Calculated properties

initially bare HfN(100), after adsorbing 7.4 F per nm² (0.81 nm² cell) was studied in r2SCAN+rVV10 (remark: r2SCAN+rVV10's magnetism here may be an artefact), where its initial mean Bader charge of surface Hf later bonded to 1 added F equals 2.04 e, its Q<sub>Bader</sub> (mean, after modification) of surface Hf bonded to 1 added F equals 2.40 e, its d<sub>bb</sub>(Hf–N), mean over intact back bonds, before modification, surface Hf bonded to 1 added F equals 2.238 Å and its mean bond distance from surface Hf carrying 1 added F to its back-bonded N neighbours, intact bonds, after modification equals 2.298 Å.

Within r2SCAN+rVV10, pristine a-Al<sub>2</sub>O<sub>3</sub> after substitution of S for 5.4 O/nm² (1.11 nm² cell) (remark: a rebuilt layer, which a real surface needn't reach; one patch of a glass that a learned potential made) is found to have an initial mean Bader charge of surface Al later bonded to 1 added S of 2.58 e, a Q<sub>Bader</sub> (mean, after modification) of surface Al bonded to 1 added S of 2.54 e, a d<sub>bb</sub>(Al–O), mean over intact back bonds, before modification, surface Al bonded to 1 added S of 1.807 Å and a mean bond distance from surface Al carrying 1 added S to its back-bonded O neighbours, intact bonds, after modification of 1.831 Å.

HBr-treated amorphous InGaZnO<sub>4</sub> (bare before treatment, 7.7 HBr/nm² adsorbed) (1.16 nm² cell) was studied in r2SCAN+rVV10 (remark: a rebuilt layer, which a real surface needn't reach; one patch of a glass that a learned potential made), where its initial mean Bader charge of surface In later bonded to 1 added Br equals 1.92 e, its Q<sub>Bader</sub> (mean, after modification) of surface In bonded to 1 added Br equals 1.81 e, its d<sub>bb</sub>(In–O), mean over intact back bonds, before modification, surface In bonded to 1 added Br equals 2.097 Å and its mean bond distance from surface In carrying 1 added Br to its back-bonded O neighbours, intact bonds, after modification equals 2.078 Å.

Within r2SCAN+rVV10, hydroxylated rutile-phase SnO<sub>2</sub>(110) with 4.7 and 4.7 nm⁻² of terminal and bridging OH respectively, after substituting Br for 4.7 nm⁻² of OH (1.29 nm² cell) (remark: sensitive to the slab's thickness) is found to have an initial mean Bader charge of surface Sn later bonded to 1 added Br of 2.60 e, a Q<sub>Bader</sub> (mean, after modification) of surface Sn bonded to 1 added Br of 2.47 e, a d<sub>bb</sub>(Sn–O), mean over intact back bonds, before modification, surface Sn bonded to 1 added Br of 2.078 Å and a mean bond distance from surface Sn carrying 1 added Br to its back-bonded O neighbours, intact bonds, after modification of 2.076 Å.